Computed values

- Si36N22C28H54 model of a-SiCN:H at 39 at% H, reaction Si-CH3 + H2S → Si-SH + CH4 of one molecule with one Si-CH3 bond, single site chosen for a low-energy product: bond length 1.87 Å, Si under attack with 2 N and 2 C neighbors, departing C with 3 H and 1 Si neighbors and angles to the bond of 109°, 110° and 114°: transition-state theory on r2SCAN+rVV10 (remark: not checked against measurements; the glass is a bond-switching model; other bonds change too; no tunnelling or back reaction) base-10 logarithm of the ZPE-inclusive rate prefactor in s⁻¹ at 25 °C 14.6, log₁₀ k (k in s⁻¹, from the reactant complex, 400 °C) -1.2, log₁₀ k_eff (effective rate per bond in s⁻¹, equilibrium with 1 bar gas, 400 °C) -7.9, base-10 logarithm of the ZPE-inclusive rate prefactor in s⁻¹ at 400 °C 13.7, log₁₀ k (k in s⁻¹, from the reactant complex, 900 °C) 4.9, log₁₀ k_eff (effective rate per bond in s⁻¹, equilibrium with 1 bar gas, 900 °C) -2.0
- amorphous HfO2 and amorphous SiO2 between TiN(001) electrodes with 1.7 more O per nm², O vacancy (4.5 Å into the amorphous HfO2 from the electrode's outer plane; nearest its centre are Hf at 2.0 Å, Hf at 2.1 Å and Hf at 2.1 Å) in a stack: PBEsol on r2SCAN geometries (remark: atoms' shifts narrowly missed their lab check; one small model of the interface; a lower structure may be missing) initial-state O 1s BE with the defect minus that without it, for one atom 3.4 Å from the defect center -0.01 eV, initial-state O 1s BE with the defect minus that without it, for one atom 3.5 Å from the defect center -0.04 eV, initial-state Hf 4f BE with the defect minus that without it, for one atom 3.6 Å from the defect center 0.04 eV, initial-state Hf 4f BE with the defect minus that without it, for one atom 3.7 Å from the defect center -0.04 eV, initial-state Hf 4f BE with the defect minus that without it, for one atom 3.8 Å from the defect center -0.04 eV
- tetragonal ditungsten nitride (space group I4_1/amd), Ti_{i} migration: PBEsol on r2SCAN geometries (remark: not checked against measurements; the host's order may not be its lowest; a lower, disordered structure isn't counted) diffusion barrier along [100] 1.23 eV, barrier to long-range 3D migration 1.51 eV, transition-state solution energy of Ti, highest saddle, vs. elemental bulk Ti 6.53 eV
- bare α-quartz SiO2(0001), closed by siloxane bridges, band of the twist of CH2 bonded to C and N (4 modes per cell) at the reacting site after the step Hf(NEtMe)4 → Hf(NEtMe)3* + NEtMe*, cell covering 1.4 square nanometres: r2SCAN+rVV10 (remark: such values missed their lab check in r2SCAN+rVV10; the product may have lower forms) min. harmonic freq. in the band 1330 cm⁻¹, max. harmonic freq. in the band 1342 cm⁻¹
- H-terminated Si(001)-(2×1) stepped surface whose SB step edges are not rebonded, reaction Si3H8(g) + H* → SiH3* + Si2H6(g) (exchange with a surface group; the molecule's Si atom gives one of its own H atoms to the leaving group, and takes the surface's) at a surface Si atom at a step's edge, cell cross-section 4.73 nm² parallel to the surface: r2SCAN+rVV10 (remark: not checked against measurements) activation energy from the adsorbed state 1.67 eV, energy of the transition state above the separated reactants 1.32 eV, reverse activation energy from the adsorbed products 1.65 eV, overall reaction barrier, maximum energy rise from any state to a subsequent state, including product desorption 1.67 eV
- F-for-S substitution in a suspended 2H Janus WSSe monolayer: rev-vdW-DF2 (remark: such values missed their lab check) donor level (+/0) above Ev 0.90 eV, donor ionization energy (+/0) 0.85 eV, (+1/0) transition level referenced to vacuum -4.74 eV, acceptor ionization energy (0/-) 1.67 eV, acceptor level (0/-) below Ec 0.07 eV, (0/-1) transition level referenced to vacuum -3.97 eV
- gaseous Si(OH)3, name: trihydroxosilicon: binary-encounter-Bethe (BEB) theory on Hartree-Fock orbitals with an ωB97M-V threshold (remark: not checked against measurements) total ionization cross section at an incident electron energy of 10 eV 0.217 Å², total ionization cross section at an incident electron energy of 12 eV 0.430 Å², total ionization cross section at an incident electron energy of 15 eV 0.768 Å², total ionization cross section at an incident electron energy of 20 eV 2.11 Å², total ionization cross section at an incident electron energy of 30 eV 4.55 Å², total ionization cross section at an incident electron energy of 50 eV 6.87 Å²
- the gas-phase protolysis MoOF4 + N2H4 → MoO(NH2NH)F3 + HF: CCSD(T)//ωB97X-D3(BJ) (remark: the same calculation in ωB97M-V missed its lab check on transition metals' reaction enthalpies) enthalpy of reaction at 298 K -21.9 kJ/mol
- dissociative electron ionisation of an isolated SeS molecule (products: Se, S⁺, 2 e⁻): CCSD(T)//ωB97X-D3(BJ) (remark: not checked against measurements) thermochemical reaction threshold ΔE(0 K) 13.92 eV
- the first transition state in the aqueous cleavage of the Ge-O bond of Ge(OH)3-OGeH3 (a cluster model of GeO2) by F⁻, 3 further explicit waters, etchant at 1 mol/L, associative path; at this point: Ge-F forms: ωB97M-V/SMD//B3LYP-D4 Ge–O(leaving group) Wiberg bond index 0.74, intrinsic atomic orbital partial charge on the central germanium atom 1.74 e, q_IAO(leaving O) -0.93 e, Wiberg index for the partially formed Ge-F bond 0.14
- single Pb atom on freestanding 1H-WSe2 monolayer with one Se vacancy in the top Se layer, adsorbed state for incidence from below: r2SCAN+rVV10 (remark: this method missed its lab check) signed height from the midplane of the layer, positive above -4.50 Å
- Fm3̄m Ga0.75Sc0.25N with oxygen on 12.5% of its anion sites and charge-compensating vacancies on 4.17% of its cation sites, 0 GPa, Ga34Sc12N42O6 quasirandom supercell, single configuration: r2SCAN+rVV10 Bader charge of Ga (average) 1.73 e, Bader charge of Sc (average) 1.95 e, Bader charge of N (average) -1.76 e, Bader charge of O (average) -1.39 e
- hydroxylated α-Al2O3(0001), with 15.3 bridging OH per nm², after adsorbing 2.9 HCl per nm², reaction HCl(g) → HCl(surface, split or whole), 1.37 nm² cell: RPA@PBEsol//r2SCAN+rVV10 (remark: not checked against measurements) mean reaction energy between zero coverage and this coverage -0.50 eV
- gaseous SiMe3⁺, singlet, cation of: trimethylsilyl radical: ωB97X-D3(BJ) Hirshfeld charge q(Si) 0.72 e, Hirshfeld charge per methyl ligand 0.09 e
- gas-phase reaction Si(CH3)3(N(CH3)2) + cyclo[OSiH2OSiH2OSiH2] → Si(CH3)3(OSiH2OSiH2OSiH2N(CH3)2), second reactant: a molecular model of a siloxane ring of three Si; surface modeled: silica: ωB97M-V//ωB97X-D3(BJ) (remark: not checked against measurements) activation enthalpy at 298 K relative to the separated reactants on the singlet surface 89.3 kJ/mol
- an extra Ge atom in hydrogenated amorphous silicon nitride (SiN:H) with 20% H, charge +1, mean over cells' lowest sites: r²SCAN (remark: the glass is a bond-switching model; the guest binds to a flaw of the glass in some cells) Bader partial charge of germanium 0.65 e, total magnetic moment 1 μB